Simulation summary

Sr2LaTaO6 (R-3, #148) by MACE-MPA-0 (machine-learned potential) → bulk elastic modulus 118 GPa
Tl2SeSO5 (P1, #1) by DFT-PBEsol → bulk elastic modulus 18 GPa
CsK3AuCl3 (Pm-3m, #221) by DFT-PBEsol → bulk elastic modulus 16 GPa
Hf4GaC2Se (P-6m2, #187) by DFT-PBEsol → bulk elastic modulus 159 GPa
NaIrTe2 (P-3m1, #164) by HISS → bulk elastic modulus 54 GPa
Ga5AlP4As2 (P3m1, #156) by DFT-PBEsol → bulk elastic modulus 73 GPa
Ga3AlInBi3Sb2 (P1, #1) by PET-OMat-S (machine-learned potential) → bulk elastic modulus 37 GPa
Nb3AlC (Pm-3m, #221) by N12 → bulk elastic modulus 178 GPa
lithium potassium tungstate (I-4, #82) by PET-OMat-S (machine-learned potential) → bulk elastic modulus 20 GPa
Cd3Ga3Te2SeI3 (P31m, #157) by PET-OMat-S+D3(BJ) (machine-learned potential) → bulk elastic modulus 22 GPa
Li2ZnGeS4 (I-42m, #121) by PET-MAD-S 1.6 (machine-learned potential) → bulk elastic modulus 48 GPa
CuInAlGa3O8 (R3m, #160) by MACE-MPA-0 (machine-learned potential) → bulk elastic modulus 156 GPa
ZrTi4C5 (I4/m) by PET-OMAD-S (machine-learned potential) → bulk elastic modulus 222 GPa
EuCa2Zn2 (Cmmm, #65) by DFT-PBEsol → bulk elastic modulus 27 GPa
CrCo2 (Immm, #71) by PET-OMat-S (machine-learned potential) → bulk elastic modulus 197 GPa
HfPtZn4 (P6/mmm, #191) by DFT-PBEsol → bulk elastic modulus 145 GPa
NaLaSn2O6 (R3, #146) by SevenNet-l3i5 (machine-learned potential) (remark: doubtful: the cell is unstable against strain in DFT) → bulk elastic modulus 124 GPa
NbPtGa (F-43m, #216) by DFT-PBEsol → bulk elastic modulus 184 GPa
ordered Ba0.5Sr0.5HfO3 (R3, #146) by SevenNet-l3i5 (machine-learned potential) → bulk elastic modulus 109 GPa
Cs2K2OI2 (I4/mmm, #139) by DFT-PBEsol → bulk elastic modulus 12 GPa
Si3Ge2Sn (Imm2, #44) by PET-OMat-S (machine-learned potential) → bulk elastic modulus 64 GPa
ordered GaTa0.5Nb0.5O4 (P2, #3) by DFT-HSE06 → bulk elastic modulus 221 GPa
LiMgInO3 (Imm2, #44) by PET-OMat-S (machine-learned potential) → bulk elastic modulus 123 GPa
SnCd4Se2Te3 (R3m, #160) by DFT-PBEsol → bulk elastic modulus 60 GPa